{"formula": "Sc4C3", "sg": "R-3m", "xc": "PBEsol", "ρ [g/cm³]": 3.272, "⟨d_NN⟩ [Å]": 2.177, "length of lattice vector a [Å]": 3.729, "c-axis length [Å]": 27.29, "mean bond length between the Sc site and its 4 nearest neighbours [Å]": 2.284}